Calculated properties

* [MoO<sub>2</sub>(C<sub>2</sub>HO<sub>4</sub>)<sub>2</sub>(H<sub>2</sub>O)<sub>2</sub>](aq), distorted octahedral, singlet, ligand bound by 2 carboxyl O, protonated at carboxyl O ×2; ligand, in any protonation state: oxalate: ωB97M-V/SMD//B3LYP-D4 with no outer waters orbital energy of the HOMO -10.875 eV, ε<sub>LUMO</sub> (orbital may be diffuse) -0.866 eV, solvation free energy (continuum model) -165.8 kJ/mol, electric dipole moment (μ) 14.71 D
* [TiOCl<sub>2</sub>(OH)<sub>2</sub>]2− in water, distorted trigonal bipyramidal, singlet: ωB97M-V/SMD//B3LYP-D4 with no outer waters orbital energy of the HOMO -9.515 eV, ε<sub>LUMO</sub> (orbital may be diffuse) 0.767 eV, solvation free energy (continuum model) -809.6 kJ/mol, μ about the COM 3.54 D
* [Ni(C<sub>2</sub>H<sub>4</sub>N<sub>4</sub>)(OH)(H<sub>2</sub>O)<sub>4</sub>]+ in water, octahedral, triplet, ligand bound by 1 ring N, protonated at ring N; ligand, in any protonation state: 3-amino-1,2,4-triazole: ωB97M-V/SMD//B3LYP-D4 with no outer waters orbital energy of the HOMO -8.765 eV, ε<sub>LUMO</sub> (orbital may be diffuse) 0.527 eV, solvation free energy (continuum model) -336.8 kJ/mol, μ about the COM 6.29 D
* [Hg(OH)<sub>2</sub>(H<sub>2</sub>O)](aq), T-shaped, singlet: ωB97M-V/SMD//B3LYP-D4 with no outer waters orbital energy of the HOMO -10.406 eV, ε<sub>LUMO</sub> (orbital may be diffuse) 0.484 eV, solvation free energy (continuum model) -86.6 kJ/mol, electric dipole moment (μ) 2.95 D
* [Y(HO<sub>2</sub>)<sub>2</sub>(OH)(H<sub>2</sub>O)<sub>3</sub>](aq), distorted dodecahedral, singlet, ligand bound by 2 O and 2 OH, protonated at coordinated O ×2; ligand, in any protonation state: peroxide: ωB97M-V/SMD//B3LYP-D4 with no outer waters orbital energy of the HOMO -9.550 eV, ε<sub>LUMO</sub> (orbital may be diffuse) 0.549 eV, solvation free energy (continuum model) -263.9 kJ/mol, electric dipole moment (μ) 17.26 D
* aqueous [Cu(C3H4N2)(H2O)3]⁺, roughly seesaw, singlet, ligand bound by 1 ring N, protonated at ring N; ligand, in any protonation state: pyrazole: ωB97M-V/SMD//B3LYP-D4 with no outer waters orbital energy of the HOMO -8.562 eV, ε<sub>LUMO</sub> (orbital may be diffuse) 0.515 eV, solvation free energy (continuum model) -252.0 kJ/mol, μ about the COM 6.27 D
* [SrF(H<sub>2</sub>O)<sub>7</sub>]+ in water, distorted square antiprismatic, singlet: ωB97M-V/SMD//B3LYP-D4 with no outer waters orbital energy of the HOMO -11.297 eV, ε<sub>LUMO</sub> (orbital may be diffuse) 0.314 eV, solvation free energy (continuum model) -358.4 kJ/mol, μ about the COM 12.27 D
* [Mn(C<sub>6</sub>H<sub>4</sub>N<sub>3</sub>)(H<sub>2</sub>O)<sub>5</sub>]+ in water, octahedral, sextet, ligand bound by 1 ring N; ligand, in any protonation state: benzotriazole: ωB97M-V/SMD//B3LYP-D4 with no outer waters (remark: a structure keeps a stray imaginary mode) orbital energy of the HOMO -8.536 eV, ε<sub>LUMO</sub> (orbital may be diffuse) 0.479 eV, solvation free energy (continuum model) -318.0 kJ/mol, μ about the COM 15.06 D
* [Cr(NH<sub>3</sub>)(OH)(H<sub>2</sub>O)<sub>4</sub>]²⁺(aq), octahedral, quartet: ωB97M-V/SMD//B3LYP-D4 with no outer waters orbital energy of the HOMO -10.259 eV, ε<sub>LUMO</sub> (orbital may be diffuse) 0.303 eV, solvation free energy (continuum model) -942.2 kJ/mol, μ about the COM 6.39 D
* aqueous C2H3N3, singlet, protonated at ring N; ligand, in any protonation state: 1,2,4-triazole: ωB97M-V/SMD//B3LYP-D4 with no outer waters orbital energy of the HOMO -10.079 eV, ε<sub>LUMO</sub> (orbital may be diffuse) 1.347 eV, solvation free energy (continuum model) -46.5 kJ/mol, electric dipole moment (μ) 4.02 D
* [VOF<sub>3</sub>(HF)(H<sub>2</sub>O)](aq), distorted octahedral, singlet: ωB97M-V/SMD//B3LYP-D4 with no outer waters orbital energy of the HOMO -12.785 eV, ε<sub>LUMO</sub> (orbital may be diffuse) -1.556 eV, solvation free energy (continuum model) -75.3 kJ/mol, electric dipole moment (μ) 7.90 D
* [Hg(C<sub>3</sub>H<sub>4</sub>N<sub>2</sub>)(OH)(H<sub>2</sub>O)]+ in water, T-shaped, singlet, ligand bound by 1 ring N, protonated at ring N; ligand, in any protonation state: pyrazole: ωB97M-V/SMD//B3LYP-D4 with no outer waters orbital energy of the HOMO -10.221 eV, ε<sub>LUMO</sub> (orbital may be diffuse) 0.329 eV, solvation free energy (continuum model) -291.8 kJ/mol, μ about the COM 8.61 D
* [SnF<sub>4</sub>(H<sub>2</sub>O)<sub>2</sub>](aq), octahedral, singlet: ωB97M-V/SMD//B3LYP-D4 with no outer waters orbital energy of the HOMO -12.938 eV, ε<sub>LUMO</sub> (orbital may be diffuse) -0.038 eV, solvation free energy (continuum model) -191.8 kJ/mol, electric dipole moment (μ) 15.33 D
* [Al(C<sub>4</sub>H<sub>5</sub>O<sub>6</sub>)(H<sub>2</sub>O)<sub>4</sub>]²⁺(aq), octahedral, singlet, ligand bound by 1 alcohol OH and 1 carboxyl O, protonated at alcohol O, carboxyl O and coordinated alcohol O; ligand, in any protonation state: L-tartrate: ωB97M-V/SMD//B3LYP-D4 with no outer waters orbital energy of the HOMO -10.751 eV, ε<sub>LUMO</sub> (orbital may be diffuse) 0.351 eV, solvation free energy (continuum model) -973.3 kJ/mol, μ about the COM 19.21 D
* aqueous [Fe(NH3)5(H2O)]²⁺, octahedral, quintet: ωB97M-V/SMD//B3LYP-D4 with no outer waters orbital energy of the HOMO -8.195 eV, ε<sub>LUMO</sub> (orbital may be diffuse) 0.640 eV, solvation free energy (continuum model) -788.1 kJ/mol, μ about the COM 1.79 D
* [Cu(C<sub>3</sub>H<sub>3</sub>O<sub>4</sub>)(H<sub>2</sub>O)<sub>4</sub>]+ in water, square pyramidal, doublet, ligand bound by 1 carboxyl O, protonated at carboxyl O; ligand, in any protonation state: malonate: ωB97M-V/SMD//B3LYP-D4 with no outer waters orbital energy of the HOMO -10.734 eV, ε<sub>LUMO</sub> (orbital may be diffuse) -0.989 eV, solvation free energy (continuum model) -330.5 kJ/mol, μ about the COM 11.31 D
* [Ge(HO<sub>2</sub>)<sub>3</sub>(OH)<sub>3</sub>]2− in water, octahedral, singlet, ligand bound by 3 O, protonated at O ×3; ligand, in any protonation state: peroxide: ωB97M-V/SMD//B3LYP-D4 with no outer waters orbital energy of the HOMO -8.914 eV, ε<sub>LUMO</sub> (orbital may be diffuse) 0.962 eV, solvation free energy (continuum model) -856.4 kJ/mol, μ about the COM 4.30 D
* [Co(OH)<sub>4</sub>]2− in water, tetrahedral, quartet: ωB97M-V/SMD//B3LYP-D4 with no outer waters orbital energy of the HOMO -8.036 eV, ε<sub>LUMO</sub> (orbital may be diffuse) 0.945 eV, solvation free energy (continuum model) -961.9 kJ/mol, μ about the COM 0.06 D
* aqueous [NbO(OH)3(H2O)2] complex, distorted octahedral singlet complex: ωB97M-V/SMD//B3LYP-D4 with no outer waters orbital energy of the HOMO -10.739 eV, ε<sub>LUMO</sub> (orbital may be diffuse) 0.610 eV, solvation free energy (continuum model) -180.0 kJ/mol, electric dipole moment (μ) 14.26 D
* aqueous [Cu(C2H3N)(H2O)3]⁺, distorted tetrahedral, singlet, ligand bound by 1 N; ligand, in any protonation state: acetonitrile: ωB97M-V/SMD//B3LYP-D4 with no outer waters orbital energy of the HOMO -8.992 eV, ε<sub>LUMO</sub> (orbital may be diffuse) 0.503 eV, solvation free energy (continuum model) -232.9 kJ/mol, μ about the COM 2.52 D
* [HfF<sub>4</sub>(OH)<sub>2</sub>]2− in water, octahedral, singlet: ωB97M-V/SMD//B3LYP-D4 with no outer waters orbital energy of the HOMO -10.393 eV, ε<sub>LUMO</sub> (orbital may be diffuse) 0.963 eV, solvation free energy (continuum model) -861.0 kJ/mol, μ about the COM 0.35 D
* [Mn(OH)<sub>2</sub>(H<sub>2</sub>O)<sub>3</sub>](aq), distorted trigonal bipyramidal, sextet: ωB97M-V/SMD//B3LYP-D4 with no outer waters orbital energy of the HOMO -8.433 eV, ε<sub>LUMO</sub> (orbital may be diffuse) 0.560 eV, solvation free energy (continuum model) -178.7 kJ/mol, electric dipole moment (μ) 5.99 D
* aqueous [MoO2Cl2(OH)]²⁻, trigonal bipyramidal, doublet: ωB97M-V/SMD//B3LYP-D4 with no outer waters orbital energy of the HOMO -7.386 eV, ε<sub>LUMO</sub> (orbital may be diffuse) 0.807 eV, solvation free energy (continuum model) -801.2 kJ/mol, μ about the COM 2.73 D
* [Ru(CH<sub>3</sub>S)(H<sub>2</sub>O)<sub>5</sub>]²⁺(aq), octahedral, doublet, ligand bound by 1 thiol S; ligand, in any protonation state: methanethiolate: ωB97M-V/SMD//B3LYP-D4 with no outer waters orbital energy of the HOMO -8.709 eV, ε<sub>LUMO</sub> (orbital may be diffuse) -1.333 eV, solvation free energy (continuum model) -906.4 kJ/mol, μ about the COM 8.04 D
* [SiF<sub>4</sub>(OH)<sub>2</sub>]2− in water, octahedral, singlet: ωB97M-V/SMD//B3LYP-D4 with no outer waters orbital energy of the HOMO -9.844 eV, ε<sub>LUMO</sub> (orbital may be diffuse) 0.996 eV, solvation free energy (continuum model) -916.8 kJ/mol, μ about the COM 3.06 D
* C<sub>2</sub>HO<sub>4</sub>⁻ anion in water, singlet, protonated at carboxyl O; ligand, in any protonation state: oxalate: ωB97M-V/SMD//B3LYP-D4 with no outer waters orbital energy of the HOMO -9.854 eV, ε<sub>LUMO</sub> (orbital may be diffuse) 1.030 eV, solvation free energy (continuum model) -257.5 kJ/mol, μ about the COM 4.90 D
* [Fe(C<sub>6</sub>H<sub>5</sub>N<sub>3</sub>)(OH)(H<sub>2</sub>O)<sub>4</sub>]²⁺(aq), octahedral, sextet, ligand bound by 1 ring N, protonated at ring N; ligand, in any protonation state: benzotriazole: ωB97M-V/SMD//B3LYP-D4 with no outer waters orbital energy of the HOMO -9.424 eV, ε<sub>LUMO</sub> (orbital may be diffuse) -1.567 eV, solvation free energy (continuum model) -837.6 kJ/mol, μ about the COM 16.59 D
* [Pb(H<sub>2</sub>O)<sub>6</sub>]²⁺(aq), distorted pentagonal pyramidal, singlet: ωB97M-V/SMD//B3LYP-D4 with no outer waters orbital energy of the HOMO -10.929 eV, ε<sub>LUMO</sub> (orbital may be diffuse) 0.470 eV, solvation free energy (continuum model) -942.1 kJ/mol, μ about the COM 7.43 D
* [In(NO<sub>3</sub>)(OH)(H<sub>2</sub>O)<sub>4</sub>]+ in water, octahedral, singlet, ligand bound by 1 O; ligand, in any protonation state: nitrate: ωB97M-V/SMD//B3LYP-D4 with no outer waters orbital energy of the HOMO -10.812 eV, ε<sub>LUMO</sub> (orbital may be diffuse) 0.072 eV, solvation free energy (continuum model) -401.4 kJ/mol, μ about the COM 6.55 D
* [B(OH)<sub>3</sub>](aq), trigonal planar, singlet: ωB97M-V/SMD//B3LYP-D4 with no outer waters orbital energy of the HOMO -11.843 eV, ε<sub>LUMO</sub> (orbital may be diffuse) 0.612 eV, solvation free energy (continuum model) -45.9 kJ/mol, electric dipole moment (μ) 0.02 D
* [Ni(C<sub>7</sub>H<sub>4</sub>O<sub>3</sub>)(H<sub>2</sub>O)<sub>4</sub>](aq), octahedral, triplet, ligand bound by 1 carboxyl O and 1 phenolic O; ligand, in any protonation state: salicylate: ωB97M-V/SMD//B3LYP-D4 with no outer waters orbital energy of the HOMO -7.855 eV, ε<sub>LUMO</sub> (orbital may be diffuse) 0.586 eV, solvation free energy (continuum model) -213.8 kJ/mol, electric dipole moment (μ) 16.46 D
* [Co(C<sub>5</sub>H<sub>5</sub>N)(H<sub>2</sub>O)<sub>5</sub>]²⁺(aq), octahedral, quartet, ligand bound by 1 ring N; ligand, in any protonation state: pyridine: ωB97M-V/SMD//B3LYP-D4 with no outer waters orbital energy of the HOMO -10.022 eV, ε<sub>LUMO</sub> (orbital may be diffuse) 0.307 eV, solvation free energy (continuum model) -815.4 kJ/mol, μ about the COM 5.16 D